According to HISS, the Pt-Al pair (Pt$_\text{Si}$–Al$_\text{Si}$) in elemental silicon-I (spin-polarized, total moment 0 μB at charge state +1 and 1 μB at charge state 0) (remark: such values missed their lab check) has an emission width at 0 K (electron capture at charge +1) of 0.11 eV and an emission width at 0 K (hole capture at charge 0) of 0.10 eV.
According to optB88-vdW//rev-vdW-DF2, the reaction CH2* → CH* + H* on Al/Rh-terminated RhAl(110) precovered with 5.9 Al(CH3) per nm² (1.01 nm² cell) (remark: the same calculation in rev-vdW-DF2 missed its lab check on clean surfaces' barriers; an adsorbed state may be short-lived; the surface itself rearranges; only an estimate, as no saddle converged) has a reverse activation barrier from the separately adsorbed products of 0.84 eV.